Computed values

When CoPtF6 (R-3) is calculated with revM11, the net magnetic moment is 0.4 μB per atom.

We ran HSE06 on GdB6 (gadolinium hexaboride) (Pm-3m, No. 221) and found that its net magnetic moment is 1.0 μB per atom.